crystal; symmetry; case; functional; remark; result
non-crystalline In–Ga–Zn oxide with [In]:[Ga]:[Zn] = 5:1:3; -; "Ga atom (with a share of the trapped electrons; neighbours O at 1.95, 1.98, 2.05 and 2.15 Å; nearest metal Zn at 2.75 Å; 1.56 Å from the defect) at an O vacancy with one H 3.0 Å away (charge -1; as H on metal; the missing O was bonded to 1 Ga and 2 Zn; the metals nearest to the vacant site are Ga at 1.6 Å, Zn at 1.7 Å, Zn at 2.0 Å, Zn at 3.0 Å and Zn at 3.2 Å)"; r2SCAN ΔSCF; "not checked against measurements; a learned potential made the glass; it may ionize in a larger cell; metals trap two of the electrons, and in HSE06 such forms are almost never as stable as charge +1; without the cell's charged background, about 0.2 eV higher per unit of positive charge"; core-level Ga 2p binding-energy shift (relative to its element's mean in the defect-free film) -0.16 eV
a-Al₂O₃ on a-In₃GaZn₂O₈; -; "Ga atom (bonded to 4 O at 1.80 to 1.91 Å; 2.5 Å from the defect's centre; 0.5 Å into the amorphous In3GaZn2O8 from the interface) at an O vacancy with added F (charge +1; 1.8 Å into the amorphous Al2O3 from the interface) in a stack"; PBEsol ΔSCF on HSE06 geometries; "atoms' shifts narrowly missed their lab check; one small model of the interface; includes a wider rearrangement of the stack"; "core-level Ga 2p binding-energy shift (relative to the same atom without the defect) 0.28 eV; initial-state part of the Ga 2p shift (relative to the same atom without the defect) 0.29 eV; final-state (screening) part of the Ga 2p shift (relative to the same atom without the defect) -0.01 eV"
amorphous Al2O3 on β-Ga2O3(-201); -; "Ga atom (bonded to 1 H at 1.75 Å and 3 O at 1.79 to 1.83 Å; bonded to the added H; 0.5 Å into the β-Ga2O3 from the interface) at an O vacancy with added 2 H (charge +2; 2.4 Å into the β-Ga2O3 from the interface) in a stack"; HSE06 ΔSCF; "atoms' shifts narrowly missed their lab check; one small model of the interface; the glass has partly ordered"; core-level Ga 2p binding-energy shift (relative to the same atom without the defect) 1.01 eV
a-Ga-Zn-O (cation ratio Ga:Zn = 1:2); -; "Ga atom (neighbours O at 1.87, 1.90, 2.04 and 2.04 Å; H at 1.66 Å; nearest metal Zn at 2.96 Å; 1.66 Å from the defect) at interstitial H (charge -1; as H on metal; nearest metals Ga at 1.7 Å, Zn at 1.7 Å, Ga at 2.6 Å, Zn at 2.9 Å and Zn at 3.3 Å)"; LAK ΔSCF on r2SCAN geometries; "not checked against measurements; a learned potential made the glass; usually not the lowest form at this charge; without the cell's charged background, about 0.2 eV higher per unit of positive charge"; core-level Ga 2p binding-energy shift (relative to its element's mean in the defect-free film) 0.18 eV
non-crystalline In–Ga–Zn oxide with [In]:[Ga]:[Zn] = 1:4:1; -; "Ga atom (with a share of the trapped electrons; neighbours O at 1.91, 1.93, 1.93 and 2.32 Å; nearest metal Ga at 2.59 Å; 1.78 Å from the defect) at an O vacancy (charge 0; the missing O was bonded to 3 Ga and 1 Zn; nearest metals Ga at 1.4 Å, Ga at 1.8 Å, Ga at 2.4 Å, Zn at 2.5 Å and Ga at 3.7 Å)"; LAK ΔSCF on r2SCAN geometries; "not checked against measurements; a learned potential made the glass"; core-level Ga 2p binding-energy shift (relative to its element's mean in the defect-free film) -0.78 eV
zinc-blende GaAs; F-43m; As on Ga's site next to Zn on Ga's site, charge +1, atom: Ga with 4 As at 2.44 to 2.50 Å, 4.1 Å from the defect; HSE06 ΔSCF on r2SCAN geometries; "such values missed their lab check, which had only other elements; one k-point can split like atoms by about 0.3 eV"; core-level Ga 2p binding-energy shift (relative to the perfect crystal) 0.36 eV
a-Ga-Zn-O (cation ratio Ga:Zn = 5:1); -; "Ga atom (with a share of the trapped electrons; neighbours O at 1.87, 1.98 and 2.02 Å; nearest metal Ga at 2.55 Å; 1.49 Å from the defect) at an O vacancy (charge 0; the missing O was bonded to 3 Ga; nearest metals Ga at 1.5 Å, Ga at 1.7 Å, Ga at 2.9 Å, Ga at 3.0 Å and Zn at 3.5 Å)"; HSE06 ΔSCF on r2SCAN geometries; "not checked against measurements; a learned potential made the glass"; core-level Ga 2p binding-energy shift (relative to its element's mean in the defect-free film) -0.27 eV
amorphous Ga-Zn oxide (Ga:Zn = 2:1); -; "Ga atom (with a share of the trapped electrons; neighbours O at 1.91, 1.95 and 2.05 Å; nearest metal Zn at 2.39 Å; 2.9 Å from the defect) at interstitial H (charge -1; as a hydroxyl; nearest metals Ga at 2.4 Å, Ga at 2.6 Å, Ga at 2.9 Å, Zn at 3.0 Å and Ga at 3.1 Å)"; HSE06 ΔSCF on r2SCAN geometries; "not checked against measurements; a learned potential made the glass; metals trap two of the electrons; without the cell's charged background, about 0.2 eV higher per unit of positive charge"; core-level Ga 2p binding-energy shift (relative to its element's mean in the defect-free film) -0.62 eV
a-Ga-Zn-O (cation ratio Ga:Zn = 1:1); -; "Ga atom (neighbours O at 1.81, 1.83, 1.85 and 1.87 Å; nearest metal Zn at 3.17 Å; 2.56 Å from the defect) at interstitial H (charge +1; as a hydroxyl; nearest metals Ga at 2.4 Å, Zn at 2.5 Å, Ga at 2.6 Å, Zn at 3.1 Å and Zn at 3.1 Å)"; HSE06 ΔSCF on r2SCAN geometries; "not checked against measurements; a learned potential made the glass; includes a lasting rearrangement of the glass; without the cell's charged background, about 0.2 eV higher per unit of positive charge"; core-level Ga 2p binding-energy shift (relative to its element's mean in the defect-free film) 0.22 eV
Al₂O₃/GaN(0001); -; "Ga atom (bonded to 4 N at 1.92 to 2.10 Å; 4.6 Å from the defect's centre; 1.5 Å into the GaN from the interface at the Ga face (0001) of GaN) at a Ga vacancy (charge -3; 6.1 Å into the GaN from the interface at the Ga face (0001) of GaN) in a stack"; HSE06 ΔSCF; "atoms' shifts narrowly missed their lab check; one small model of the interface; the glass has partly ordered"; core-level Ga 2p binding-energy shift (relative to the mean line inside the GaN without the defect) -0.76 eV
β-Ga₂O₃; -; N–Li defect pair (N_O–Liᵢ), charge 0, on the O site with 4 Ga at 1.87 to 2.07 Å, atom: Ga with 5 O at 1.89 to 2.20 Å, 1 N at 1.91 Å and 1 Li at 2.30 Å, 1.9 Å from the defect; HSE06 ΔSCF on r2SCAN geometries; such values missed their lab check, which had only other elements; "core-level Ga 2p binding-energy shift (relative to the same site in the perfect crystal) -0.17 eV; core-level Ga 2p binding-energy shift (relative to the mean over Ga's sites in the perfect crystal) -0.21 eV"
a-SiO₂ on a-InGaZnO₄; -; "Ga atom (bonded to 4 O at 1.81 to 1.97 Å; 2.7 Å from the defect's centre; 3.0 Å into the amorphous InGaZnO4 from the interface) at an O vacancy with added Cl (charge +1; 2.5 Å into the amorphous InGaZnO4 from the interface) in a stack"; r2SCAN ΔSCF on HSE06 geometries; "atoms' shifts narrowly missed their lab check; one small model of the interface; includes a wider rearrangement of the stack"; core-level Ga 2p binding-energy shift (relative to the mean line inside the amorphous InGaZnO4 without the defect) 0.30 eV
a-In-Ga-O (cation ratio In:Ga = 3:1); -; "Ga atom (with a share of the trapped electrons; neighbours O at 1.85, 1.90 and 1.92 Å; nearest metal Ga at 3.06 Å; 1.7 Å from the defect) at an O vacancy (charge 0; the missing O was bonded to 2 In and 2 Ga; nearest metals Ga at 1.7 Å, In at 2.3 Å, Ga at 2.4 Å, In at 2.5 Å and Ga at 3.5 Å)"; r2SCAN ΔSCF; "not checked against measurements; a learned potential made the glass; the structure isn't a minimum in HSE06; it may ionize in a larger cell"; core-level Ga 2p binding-energy shift (relative to its element's mean in the defect-free film) -1.22 eV
amorphous In-Ga oxide (In:Ga = 1:2); -; "Ga atom (neighbours O at 1.85, 1.90, 2.04, 2.30 and 2.32 Å; H at 1.62 Å; nearest metal In at 2.96 Å; 1.62 Å from the defect) at interstitial H (charge -1; as H on metal; nearest metals Ga at 1.6 Å, In at 2.1 Å, Ga at 2.8 Å, Ga at 2.8 Å and Ga at 2.8 Å)"; LAK ΔSCF on r2SCAN geometries; "not checked against measurements; a learned potential made the glass; usually not the lowest form at this charge; without the cell's charged background, about 0.2 eV higher per unit of positive charge"; core-level Ga 2p binding-energy shift (relative to its element's mean in the defect-free film) -0.12 eV
non-crystalline In–Ga–Zn oxide with [In]:[Ga]:[Zn] = 1:3:2; -; "nearest metal to an H on metal at an O vacancy holding one H (charge -1; with two electrons trapped on metals)"; HSE06 ΔSCF on r2SCAN geometries; "not checked against measurements; a learned potential made the glass; without the cell's charged background, about 0.2 eV higher per unit of positive charge; some sites may ionize in a larger cell; some sites include a lasting rearrangement of the glass; most sites are probably less stable than at charge +1"; "core-level Ga 2p binding-energy shift (relative to its element's mean in the defect-free film, mean over 15 sites where that is Ga) -0.17 eV; core-level Ga 2p binding-energy shift (relative to its element's mean in the defect-free film, lowest of 15 sites where that is Ga) -0.52 eV; core-level Ga 2p binding-energy shift (relative to its element's mean in the defect-free film, highest of 15 sites where that is Ga) 0.19 eV; core-level Ga 2p binding-energy shift (relative to its element's mean in the defect-free film, mean over the 11 sites where it's bonded to 3 O and 1 H) -0.21 eV; core-level Ga 2p binding-energy shift (relative to its element's mean in the defect-free film, mean over the 4 sites where it's bonded to 4 O and 1 H) -0.05 eV"
amorphous InGaZnO4 (cooled at 3 K/ps); -; "Ga atom (neighbours O at 1.80, 1.83 and 1.83 Å; H at 1.70 Å; nearest metal Zn at 3.16 Å; 1.7 Å from the defect) at an O vacancy holding one H (charge +1; as H on metal; the missing O was bonded to 1 In, 1 Ga and 1 Zn; nearest metals Ga at 1.9 Å, Zn at 1.9 Å, In at 2.2 Å, Ga at 3.5 Å and Ga at 3.5 Å)"; LAK ΔSCF on r2SCAN geometries; "not checked against measurements; a learned potential made the glass; without the cell's charged background, about 0.2 eV higher per unit of positive charge"; core-level Ga 2p binding-energy shift (relative to its element's mean in the defect-free film) 0.61 eV
amorphous In-Ga oxide (In:Ga = 1:1); -; "Ga atom (with a share of the trapped electrons; neighbours O at 1.91, 1.95 and 2.02 Å; nearest metal In at 2.67 Å; 4.46 Å from the defect) at interstitial H (charge -1; as a hydroxyl; nearest metals Ga at 2.3 Å, Ga at 2.5 Å, In at 2.5 Å, In at 3.2 Å and In at 3.2 Å)"; HSE06 ΔSCF on r2SCAN geometries; "not checked against measurements; a learned potential made the glass; metals trap two of the electrons, and in HSE06 such forms are almost never as stable as charge +1; includes a lasting rearrangement of the glass; without the cell's charged background, about 0.2 eV higher per unit of positive charge"; core-level Ga 2p binding-energy shift (relative to its element's mean in the defect-free film) -0.52 eV
zinc-blende GaSb; F-43m; vacancy of Sb, charge +1, atom: Ga with 3 Sb at 2.60 to 2.61 Å, 3.2 Å from the defect; r2SCAN ΔSCF; "such values missed their lab check, which had only other elements; one k-point can split like atoms by about 0.3 eV; less sure, as charge may have moved towards the hole"; "core-level Ga 2p binding-energy shift (relative to the perfect crystal) 0.60 eV; final-state (screening) part of the Ga 2p shift (relative to the perfect crystal) -0.08 eV"
non-crystalline In–Ga–Zn oxide with [In]:[Ga]:[Zn] = 2:1:3; -; "Ga atom (neighbours O at 1.82, 1.85 and 1.86 Å; H at 1.67 Å; nearest metal Zn at 2.94 Å; 1.67 Å from the defect) at an O vacancy holding one H (charge -1; as H on metal; the missing O was bonded to 1 Ga and 3 Zn; nearest metals Ga at 1.8 Å, Zn at 1.9 Å, Zn at 2.5 Å, Zn at 2.9 Å and Zn at 3.3 Å)"; r2SCAN ΔSCF; "not checked against measurements; a learned potential made the glass; it may ionize in a larger cell; metals trap two of the electrons, and in HSE06 such forms are almost never as stable as charge +1; without the cell's charged background, about 0.2 eV higher per unit of positive charge"; core-level Ga 2p binding-energy shift (relative to its element's mean in the defect-free film) 0.12 eV
Al2O3 on Al0.25Ga0.75N(0001); -; "Ga atom (bonded to 4 N at 1.94 to 1.96 Å; 1.9 Å from the defect's centre; 1.6 Å into the Al0.25Ga0.75N from the interface at the N face (000-1) of Al0.25Ga0.75N) at an N dangling bond (backed by three Ga) (charge 0; spin moment 1 μB; 1.2 Å into the Al0.25Ga0.75N from the interface at the N face (000-1) of Al0.25Ga0.75N) in a stack"; HSE06 ΔSCF; "atoms' shifts narrowly missed their lab check; one small model of the interface; the glass has partly ordered; the mean of any spin-split line"; core-level Ga 2p binding-energy shift (relative to the mean line inside the Al0.25Ga0.75N without the defect) 0.24 eV
a-In-Ga-O (cation ratio In:Ga = 1:5); -; "Ga atom (with a share of the trapped electrons; neighbours O at 1.90, 1.95 and 2.04 Å; nearest metal In at 2.66 Å; 2.61 Å from the defect) at interstitial H (charge -1; as a hydroxyl; nearest metals Ga at 2.4 Å, Ga at 2.6 Å, Ga at 2.7 Å, Ga at 2.7 Å and Ga at 2.8 Å)"; r2SCAN ΔSCF; "not checked against measurements; a learned potential made the glass; metals trap two of the electrons, and in HSE06 such forms are almost never as stable as charge +1; without the cell's charged background, about 0.2 eV higher per unit of positive charge"; core-level Ga 2p binding-energy shift (relative to its element's mean in the defect-free film) -0.11 eV